First-principles data

Mg-doped polar orthorhombic Hf₀.₅Zr₀.₅O₂ (Pca2₁) with Mg on 3.12% of cation sites and charge-compensating vacancies on 1.56% of O sites, coherently strained (001) film, +3% biaxial, disorder represented by one Zr₁₆Hf₁₅MgO₆₃ quasirandom cell, single ferroelectric domain, 1-axis long, 3-axis parallel to the fluorite-referenced polarization
functional: PBEsol
remark: not checked against measurements
piezoelectric constant e33: -2.32 C/m²
piezoelectric constant e31: -3.77 C/m²
piezoelectric constant e32: -2.27 C/m²
piezoelectric constant e15: -0.74 C/m²
piezoelectric constant e24: 0.36 C/m²